Compound; Symmetry; Case; Theory; Remark; Result
the gas-phase reaction InH2(vinyl) → InH3 + C2H2; -; -; ωB97M(2)//PBE0-D3(BJ); not checked against measurements; single-step barrier height in enthalpy at 298 K 210.6 kJ/mol
unsupported 2-cation-layer HfO₂ (101) slab cleaved from the tetragonal P42/nmc phase; -; indexing cell: 3.6 × 3.6 × 5.2 Å, surface substitution: O → 2 F, count on each face: 4 per 45 Å² cell; r2SCAN+rVV10; "not checked against measurements; the film left that phase as it relaxed, and what it became depends on the search; the phase may yet survive in DFT"; relative change in interlayer spacing from the bulk value for cation layers 1 and 2 (layer 1 at the surface, mean of the two faces) 26.0 %
initially bare Si(100), with buckled dimers (p(2×2)), then modified (added Cl: 5.1 per nm²); -; recoil ejection of Cl from the surface, kick along the outward normal to the Cl atom, which has 1 Cl-Si bond to the surface and is outermost, 1.18 nm² cell at 0 K, one trajectory after a recoil of 5.105 eV; r2SCAN molecular dynamics; -; "ΔE_pot at 10.13 fs 0.95 eV; ΔE_pot at 22.49 fs 2.15 eV; ΔE_pot at 37.92 fs 3.17 eV; ΔE_pot at 58.24 fs 3.93 eV; ΔE_pot at 82.09 fs 4.16 eV; ΔE_pot at 113.89 fs 4.33 eV"
MoF₆/NH-terminated TiN(111), NH filling the next N layer; -; molecular adsorbate, areal density 1.08 nm⁻²; r2SCAN+rVV10; an idealized termination; "shortest donor-H-to-acceptor distance in N-H···F hydrogen bonds from the surface 2.13 Å; maximum change in Mo–F bond length upon adsorption 0.117 Å"
a-InZnO (In:Zn = 1:2); -; "O atom (bonded to 2 In and 2 Zn; 3.97 Å from the defect) at interstitial H (charge +1; as a hydroxyl; nearest metals Zn at 2.3 Å, Zn at 2.4 Å, In at 2.4 Å, Zn at 2.4 Å and In at 2.8 Å)"; r2SCAN; "such values missed their lab check; a learned potential made the glass"; "nuclear quadrupole coupling constant C_Q of ¹⁷O 3.51 MHz; EFG tensor asymmetry 0.18"
adsorbate-free CoSi₂(111) cut to expose an intact Si-Co-Si sandwich layer; -; "surface Co atom (bonded to 7 Si, and to Si of the adsorbate; 0.5 Å below the adsorbate-free surface's top heavy atom) beside reacted SiH2(NEt2)2 (split into C8H21N2Si (on Co and Si) and H (on Co)), θ = 0.91 nm⁻²"; r2SCAN on r2SCAN+rVV10 geometries; other products may be lower; "Bader atomic charge q(Co) in the electronic ground state -1.30 e; Bader charge of Co with the core hole (hole charge included) -0.97 e"
a-Si₃N₄ slab terminated by NH₂ (4.3 nm⁻²) and NH (4.3 nm⁻²); -; reaction N-H* + HfCp(OMe)3 → N-Hf(C5H5)(OMe)2* + MeOH (HfCp(OMe)3 = (cyclopentadienyl)trimethoxohafnium), 1.16 nm² of surface per supercell; ωB97M-V//r2SCAN+rVV10; "not checked against measurements; its edge-sharing tetrahedra may be unusually reactive; one patch of a glass that a learned potential made; the slab has a lower form"; "adsorbed-product state energy with respect to the isolated reactants -0.66 eV; net reaction energy with reactants and products at infinite separation -0.23 eV; energy required to desorb the gaseous product 0.43 eV"
amorphous SiO2 with 4.1 OH per nm²; -; "band of the Si-O stretch of OH bonded to Si (mixed with the motion of the slab's own bonds; the higher in wavenumber of 2 such; one mode per cell) at the reacting site before the step O-H* + O-HfCl3* → (O)2HfCl2* + HCl (earlier: HfCl4 binds at O-H and loses Cl as HCl), 1.5 nm² cell"; rev-vdW-DF2; "such values missed their lab check in r2SCAN+rVV10; one small patch, and a learned potential made the glass"; vibrational frequency in the harmonic approximation 1030 cm⁻¹
amorphous InGaZnO4 of low density (5.24 g/cm³); -; "O atom (bonded to 2 Ga and 1 Zn; 3.30 Å from the defect) at interstitial H (charge -1; as a hydroxyl; nearest metals In at 2.6 Å, Zn at 2.6 Å, Ga at 3.0 Å, Ga at 3.0 Å and Ga at 3.1 Å)"; LAK on r2SCAN geometries; "such values missed their lab check; a learned potential made the glass; metals trap two of the electrons, and in HSE06 such forms are almost never as stable as charge +1; the sign means little, as η is near 1"; nuclear quadrupole coupling constant C_Q of ¹⁷O 3.73 MHz
CH₃CNCH(ads) → CH₂CNCH(ads) + H(ads) on the Ir(111) surface; -; -; RPBE//rev-vdW-DF2; not checked against measurements; ΔE_r (each adsorbed species calculated separately) 0.11 eV
YRhGe; Pnma; r2SCAN structure, axes b < a < c; LAK + Boltzmann transport with a constant mean free path; not checked against measurements; "[ρ(B) − ρ(0)]/ρ(0) (orbital, B ⊥ J, mean of three axes, Bλ = 100 T nm) 0.63 %; [ρ(B) − ρ(0)]/ρ(0) (orbital, B ⊥ J, mean of three axes, Bλ = 1000 T nm) 22 %; orbital Δρ_∥/ρ_0 averaged over three axes at Bℓ = 100 T·nm 0.30 %; orbital Δρ_∥/ρ_0 averaged over three axes at Bℓ = 1000 T·nm 10 %"
wurtzite-structure GaN with 8.33% of its cation sites occupied by Yb; -; fully relaxed Ga₄₄Yb₄N₄₈ supercell, one special quasi-random structure; HSE06 on r2SCAN+rVV10 geometries; "this method missed its lab check; 4f levels left out"; theoretical energy band gap (counting any defect levels) 3.2 eV
amorphous 5:1:3 indium-gallium-zinc oxide; -; "O atom (bonded to 1 Ga and 3 Zn; to 1 Ga and 2 Zn without the defect; 3.25 Å from the defect) at interstitial H (charge -1; as a hydroxyl; nearest metals Zn at 2.5 Å, Zn at 2.6 Å, Zn at 2.6 Å, In at 2.9 Å and In at 2.9 Å)"; r2SCAN; "such values missed their lab check; a learned potential made the glass; metals trap two of the electrons, and in HSE06 such forms are almost never as stable as charge +1; includes a lasting rearrangement of the glass"; "nuclear quadrupole coupling constant C_Q of ¹⁷O 3.26 MHz; EFG tensor asymmetry 0.47"
CH₃NCH/Mo(321); -; -; rev-vdW-DF2; -; "total net Bader charge summed over the adsorbate atoms -1.00 e; adsorbate-induced work function change, one adsorbate per 1.11 nm² -0.55 eV; highest-frequency harmonic mode of the adsorbate 2998 cm⁻¹"
gaseous GaCl3(AsH3); -; name: (arsine)trichlorogallium; ωB97X-D3(BJ); -; "zero-point energy E_ZP 0.791 eV; lowest harmonic wavenumber ν̃_min 54 cm⁻¹; highest harmonic vibrational frequency 2371 cm⁻¹"
gaseous B(PH3); -; name: (phosphine)boron; ωB97M-V//ωB97X-D3(BJ); -; "contribution of boron 2p atomic orbitals to the molecular orbital holding the excess electron in the relaxed anion 65 %; contribution of hydrogen 1s atomic orbitals to the molecular orbital holding the excess electron in the relaxed anion 18 %; contribution of phosphorus 3p atomic orbitals to the molecular orbital holding the excess electron in the relaxed anion 9 %; portion of the geometry-optimised anion's extra-electron orbital falling outside the shells occupied in the free atoms 7 %; excess-electron orbital RMS radius (optimised anion) 1.9 Å"
a-Al₂O₃ (7.2 OH/nm²); -; "surface Al atom (bonded to 5 O, and to S of the adsorbate; 2.0 Å below the adsorbate-free surface's top heavy atom) beside intact adsorbed MeSH, θ = 0.90 nm⁻²"; r2SCAN on r2SCAN+rVV10 geometries; "one small patch, and a learned potential made the glass; the surface is metastable, as it has a lower form"; "Bader atomic charge q(Al) in the electronic ground state 2.50 e; Bader charge of Al with the core hole (hole charge included) 2.86 e"
YCu2Si2; I4/mmm; -; LAK; not checked against measurements; "ρλ along the a axis at constant λ 17.4 ×10⁻¹⁶ Ω m²; resistivity–mean free path product for transport along c, constant-λ approximation 14.9 ×10⁻¹⁶ Ω m²; direction-averaged ρ₀λ product (constant mean free path approximation) 16.5 ×10⁻¹⁶ Ω m²"
a-GaZnO (Ga:Zn = 1:1); -; "Ga atom (neighbours O at 1.83, 1.83, 1.85 and 1.87 Å; nearest metal Ga at 2.77 Å; 4.59 Å from the defect) at an O vacancy (charge +1; the missing O was bonded to 2 Ga and 1 Zn; nearest metals Ga at 1.8 Å, Zn at 2.0 Å, Ga at 2.7 Å, Ga at 3.5 Å and Ga at 3.6 Å)"; r2SCAN; "a learned potential made the glass; this form is never the stable one in HSE06"; "l = 0 component of the spin population in the atom's PAW augmentation sphere 0.001 electrons; p component of the local spin magnetization in the PAW sphere 0.001 electrons; d contribution to the atomic spin moment inside the PAW sphere 0.000 electrons"
polar orthorhombic (Pca21) ZrO₂ with Sc on 12.5% of the cation sites and Nb on 12.5% of the cation sites; -; fully relaxed Zr₂₄Sc₄Nb₄O₆₄ supercell, one special quasi-random structure; PBEsol; not checked against measurements; "polycrystalline bulk modulus in the Hill approximation 192 GPa; modulus of rigidity (Hill average) 99 GPa"
a-InGaO (In:Ga = 1:5); -; "O atom (neighbours Ga at 1.91 Å (which has 4 O), Ga at 1.97 Å (4 O), Ga at 2.10 Å (4 O); 1.66 Å from the defect) at an O vacancy (charge +1; the missing O was bonded to 3 Ga; nearest metals Ga at 1.8 Å, Ga at 1.8 Å, Ga at 2.0 Å, Ga at 3.3 Å and Ga at 3.5 Å)"; LAK on r2SCAN geometries; "not checked against measurements; a learned potential made the glass; this form is never the stable one in HSE06"; "isotropic component of the ¹⁷O hyperfine tensor -97.0 MHz; principal ¹⁷O HFCC (smallest in magnitude) -87.0 MHz; principal ¹⁷O hyperfine coupling constant of intermediate magnitude -87.0 MHz; oxygen-17 principal hyperfine parameter A of largest magnitude -117 MHz"
cyclo[C(C(CH)(CH₂))CCHC(CH₂)CHCH]/Ru(101̄5) adsorption system; -; -; rev-vdW-DF2; this method missed its lab check; energy of formation from CH₄(g) and H₂(g) 7.20 eV
wurtzite AlN; P6₃mc, No. 186; H interstitial, net spin moment: 1 μB for charge 0, 0 μB for charge -1; DD-r2SCAN; "one charge is never the lowest (negative U); such values missed their lab check"; "lattice relaxation energy in charge state 0, starting from the relaxed structure of charge state -1 1.28 eV; mean number of phonons emitted (Huang–Rhys factor) on relaxing in charge state 0 from the charge -1 geometry 19; effective vibrational energy ħΩ of the charge 0 state along the 0/-1 configuration coordinate 62 meV; lattice relaxation energy in charge state -1, starting from the relaxed structure of charge state 0 1.53 eV; mean number of phonons emitted (Huang–Rhys factor) on relaxing in charge state -1 from the charge 0 geometry 21; effective vibrational energy ħΩ of the charge -1 state along the 0/-1 configuration coordinate 71 meV"
aqueous HF + HCl etch step that breaks the Si-O bond of the SiO₂ model cluster SiF₃-OSi(OH)₃; -; extra explicit H2O: 3, etchant: 1 mol/L, preassociated, mechanism: associative; PBE0-D3(BJ)/SMD//B3LYP-D4; this method missed its lab check; "Gibbs free energy of the reactant complex relative to the separated reactants at 25 °C 9.4 kJ/mol; ΔG_TS1 referenced to the separate reactants (Si–F bond making and H transfer, T = 25 °C) 28.4 kJ/mol; ΔG of the first intermediate (adduct) vs. separated reactants at 25 °C 10.5 kJ/mol; ΔG_TS2 (Si-O bond forming + H transfer, T = 25 °C, relative to the free reactants) 37.7 kJ/mol; Gibbs free energy of the second intermediate (adduct) relative to the separated reactants at 25 °C 36.9 kJ/mol; G_rel of the 3rd intermediate (adduct, T = 25 °C, zero at isolated reactants) 27.3 kJ/mol"
(Y, Mo) co-doped rutile TiO₂ with 2 Y and 1 Mo on Ti sites in 8 formula units; -; most stable configuration found, fully relaxed cell, orthorhombic Imm2, parent rutile axes with a ≤ b; LDA; the same calculation in PBEsol on the r2SCAN+rVV10 structure missed its lab check; "optical dielectric constant ε_opt (E ∥ a) 5.50; relative permittivity at optical frequencies for E ∥ b 5.50; optical dielectric constant along the c axis 6.09"
CH₂CN adsorbate on the Ni/Si-terminated NiSi(111) slab with a pre-existing Si adlayer of 13.0 atoms nm⁻²; -; slab area 1.16 × 10⁻¹⁴ cm² per cell; optB88-vdW//rev-vdW-DF2; the same calculation in rev-vdW-DF2 missed its lab check on clean surfaces; "formation energy relative to CH₄(g), NH₃(g) and H₂(g) 2.05 eV; adsorption energy penalty vs. the clean surface (positive = weaker binding) 0.09 eV"
Si₃Ge (P-4m2) with 12.5% P occupancy of the Ge sites (dopant density 1.5×10²¹ cm⁻³); -; ordered alloy, neutral dopants in a periodic supercell, undoped r2SCAN lattice parameters, without SOC; HSE06 on r2SCAN geometries; this method missed its lab check; "optical effective mass for E ∥ c (pure host, rigid bands, equal electron count) 0.470 mₑ; optical effective mass normal to c of the undoped host at the same electron density in the rigid-band approximation 0.435 mₑ"
GaAs; F4̄3m, No. 216; P_Ga at the As core of the 90° Shockley partial dislocation, Burgers vector 1/6⟨112⟩, line along ⟨110⟩, glide plane (111), core structure: glide set, with the double-period reconstruction, one defect per 16.0 Å of line; HSE06 on r2SCAN geometries; not checked against measurements; "most stable charge state at the dislocation core with the Fermi level at mid-gap -1 e; equilibrium charge state q in the bulk for E_F = E_VBM + E_g/2 2 e; ε(+2/+1) − E_VBM in the bulk 0.74 eV; ε(+1/0) − E_VBM in the bulk 0.89 eV"
bixbyite In₂O₃; -; native O interstitial, charge -1, spin 1/2, about C1 symmetry, nucleus: O with 4 In at 2.14 to 2.21 Å, 2.67 Å from the atom with the most spin; HSE06; this charge is never the stable one; integrated p spin density inside the atomic PAW sphere 0.039 electrons
the reactant complex of the gas-phase oxidative addition MoCp(CO)(NO) + NH3 → MoH(NH2)Cp(CO)(NO); -; singlet; PW6B95-D3(BJ)//ωB97X-D3(BJ) (ωB97X-V for some structures); not checked against measurements; ΔH(298 K) relative to separated reactants -133.8 kJ/mol
MgO; Fm3̄m, No. 225; Br atom occupying an O lattice site, at the chemical-potential limit giving the lowest formation energy, Δμ(Br) = -2.57 eV, Δμ(O) = -5.95 eV (elemental references); r2SCAN with HSE06 band edges; "not converged with the cell's size; not checked against measurements"; "formation energy at the VBM for charge state +1 0.40 eV; formation energy (E_F = E_g/2) 3.67 eV"
gas-phase electron-impact dissociative ionization ReO₃ + e⁻ → O⁺ + ReO₂ + 2e⁻; -; -; PBE0-D3(BJ)//ωB97X-D3(BJ); not checked against measurements; minimum energy thermochemically required for the reaction at 0 K 20.21 eV